Q: What does DFT-r2SCAN give for IrPtGe2 (space group Pmn21) (at 6 GPa)?
A: The D(E) averaged from about 0.2 eV below to about 0.2 eV above E$_{F}$ is 0.133 states/eV per atom.

Q: What does DFT-PBEsol give for W$_{2}$Mo$_{5}$ (space group C2/m) (under uniaxial strain of -1.5% in the [001] direction)?
A: The D(E) averaged from about 0.2 eV below to about 0.2 eV above E$_{F}$ is 0.564 states/eV per atom, the strain energy is 3.860 meV per atom and the uniaxial tensile stress (negative in compression) is -5.309 GPa.

Q: What does DFT-PBE give for Ta2MoVC4 (space group C2/m)?
A: The D(E) averaged from about 0.2 eV below to about 0.2 eV above E$_{F}$ is 0.372 states/eV per atom.

Task: estimate the DFT-PBEsol result for TiSi (space group Cmmm) (-2.4% uniaxial strain along [001]).
Answer: D(E) averaged from about 0.2 eV below to about 0.2 eV above E$_{F}$ 0.585 states/eV per atom, average Fermi velocity 4.513 10⁵ m/s, strain energy 4.689 meV per atom and uniaxial tensile stress (negative in compression) -4.223 GPa

Task: estimate the DFT-r2SCAN result for ordered Sn$_{0.4}$Si$_{0.1}$Ge$_{0.5}$ (space group Imm2) (+3% strain along [010], no Poisson relaxation).
Answer: D(E) averaged from about 0.2 eV below to about 0.2 eV above E$_{F}$ 0.071 states/eV per atom, strain energy 7.867 meV per atom and uniaxial tensile stress (negative in compression) 2.986 GPa

Task: estimate the DFT-PBEsol result for RuCoNi (space group P3m1) ((0001) biaxial strain, ε$_{∥}$ = +3%, ε$_{⊥}$ = 0).
Answer: D(E) averaged from about 0.2 eV below to about 0.2 eV above E$_{F}$ 1.517 states/eV per atom, average Fermi velocity 2.823 10⁵ m/s, spin polarisation near the Fermi level -18.92 %, max. atomic spin moment m$_{s}$ 1.487 Bohr magnetons, strain energy 37.59 meV per atom and average in-plane normal stress (+ tensile, − compressive) 16.23 GPa

Q: What does DFT-PBE give for trigonal platinum dibismuthide (space group P31m) (-4.5% isotropic strain within the (0001) plane) (remark: doubtful)?
A: The D(E) averaged from about 0.2 eV below to about 0.2 eV above E$_{F}$ is 0.298 states/eV per atom.

Task: estimate the DFT-PBE result for SiGe (space group I-4m2).
Answer: D(E) averaged from about 0.2 eV below to about 0.2 eV above E$_{F}$ 0.363 states/eV per atom and average Fermi velocity 13.38 10⁵ m/s